Computed values

r2SCAN predicts that CaTaO2N (space group P21/c) has a computed lowest direct bandgap including spin-orbit interaction of 1.49 eV. Experiment gives CaTaO2N (Pnma) an optical gap of 2.4 eV (powder, diffuse reflectance onset). r2SCAN predicts that orthorhombic NaBi3O4I2 (space group Amm2) has a computed lowest direct bandgap including spin-orbit interaction of 1.83 eV. r2SCAN+rVV10 gives hexagonal TlYSeS (space group P6_3mc) a computed lowest direct bandgap including spin-orbit interaction of 2.60 eV. r2SCAN+rVV10 predicts that triclinic C24H16F4I2N2 (space group P-1) has a computed lowest direct bandgap including spin-orbit interaction of 3.53 eV. r2SCAN gives AgCuIn2Sn2S8 (space group Imm2) a computed lowest direct bandgap including spin-orbit interaction of 0.84 eV. r2SCAN+rVV10 gives tetragonal TlIn2Br2Cl (space group I4/mmm) a computed lowest direct bandgap including spin-orbit interaction of 1.17 eV. r2SCAN gives tetragonal K2AgNpO6 (space group I4/mmm) (remark: Its Ag is formally divalent, but has no moment here. Opposed spins weren't tried, and may lie lower and have a far wider gap, so this state and its values may be false) a computed lowest direct bandgap including spin-orbit interaction of 0.89 eV. r2SCAN+rVV10 predicts that trigonal Pb2TeBr2 (space group P-3m1) has a computed lowest direct bandgap including spin-orbit interaction of 1.20 eV.